DFT results

[PBE0-D3(BJ)//ωB97X-D3(BJ)] gas-phase ion-pair formation e⁻ + pyridine → C5H4N⁺ (SMILES [c]1ccncc1) + H⁻ + e⁻ (remark: not checked against measurements): thermochemical threshold Eth(0 K) = 12.53 eV
[r2SCAN-D4//ωB97X-D3(BJ)] gas-phase dissociative ionization e⁻ + OSiMe3 → Si(O)Me2 + CH3⁺ + 2 e⁻, parent molecule: trimethylsiloxyl radical (remark: not checked against measurements): thermochemical threshold Eth(0 K) = 11.21 eV
[PBE0-D3(BJ)//ωB97X-D3(BJ)] dissociative ionization of gas-phase AlBrI by electron impact to give AlI⁺ + Br + 2e⁻ (remark: not checked against measurements): thermochemical threshold Eth(0 K) = 11.19 eV
[B2GP-PLYP-D3(BJ)//ωB97X-D3(BJ)] the gas-phase dissociative ionization e⁻ + TaO(OMe) → TaO⁺ + OCH3 + 2 e⁻ (remark: not checked against measurements): thermochemical threshold Eth(0 K) = 12.51 eV
[ωB97M-V//ωB97X-D3(BJ)] gas-phase ion-pair formation e⁻ + SiMe2Cl → SiMe2⁺ + Cl⁻ + e⁻ (remark: not checked against measurements): thermochemical threshold Eth(0 K) = 7.85 eV
[PBE0-D3(BJ)//ωB97X-D3(BJ)] dissociative ionization of gas-phase SiCl(NH₂) by electron impact to give Si(NH₂)⁺ + Cl + 2e⁻ (remark: not checked against measurements): thermochemical threshold Eth(0 K) = 11.42 eV
[r2SCAN-D4//ωB97X-D3(BJ)] gas-phase dissociative ionization e⁻ + PH2(iPr) → PH2 + iPr⁺ + 2 e⁻ (remark: not checked against measurements): thermochemical threshold Eth(0 K) = 9.92 eV
[ωB97M-V//ωB97X-D3(BJ)] dissociative electron attachment to gas-phase MoOF₂ yielding MoF₂⁻ + O (remark: not checked against measurements; a ground state's spin is unsure): thermochemical threshold Eth(0 K) = 5.36 eV
[PBE0-D3(BJ)//ωB97X-D3(BJ)] the gas-phase dissociative ionization e⁻ + SO2H2 → S(O)H2 + O⁺ + 2 e⁻ (remark: not checked against measurements): thermochemical threshold Eth(0 K) = 18.17 eV
[PBE0-D3(BJ)//ωB97X-D3(BJ)] dissociative attachment process e + AsOF₂ → O⁻ + AsF₂ in the gas phase (remark: not checked against measurements): thermochemical threshold Eth(0 K) = 1.99 eV
[CCSD(T)//ωB97X-D3(BJ)] gas-phase ion-pair formation e⁻ + 1-C4H8 → CH2CHCH2CH2⁺ (rearranged) + H⁻ + e⁻, parent molecule: 1-butene (remark: not checked against measurements): thermochemical threshold Eth(0 K) = 10.30 eV
[r2SCAN-D4//ωB97X-D3(BJ)] the gas-phase ion-pair formation e⁻ + SiCl3(NSi2H6) → SiCl3⁻ + NSi2H6⁺ (rearranged) + e⁻ (remark: not checked against measurements): thermochemical threshold Eth(0 K) = 7.89 eV
[ωB97M-V//ωB97X-D3(BJ)] gas-phase dissociative electron attachment e⁻ + YCp2 → YCp⁻ + Cp (remark: not checked against measurements): thermochemical threshold Eth(0 K) = 3.78 eV
[PBE0-D3(BJ)//ωB97X-D3(BJ)] dissociative ionization of gas-phase SF₄ by electron impact to give SF₃⁺ + F + 2e⁻ (remark: not checked against measurements): thermochemical threshold Eth(0 K) = 12.33 eV
[r2SCAN-D4//ωB97X-D3(BJ)] e + SO₂(OH) → OH + SO₂+ + 2e (dissociative ionization, gas phase) (remark: not checked against measurements): thermochemical threshold Eth(0 K) = 13.43 eV
[B2GP-PLYP-D3(BJ)//ωB97X-D3(BJ)] gas-phase dissociative ionization e⁻ + Hhfac → CF3CCHC(O)CF3 + OH⁺ + 2 e⁻, parent molecule: hexafluoroacetylacetone (enol) (remark: this method's mean absolute error is over its lab check's limit): thermochemical threshold Eth(0 K) = 18.12 eV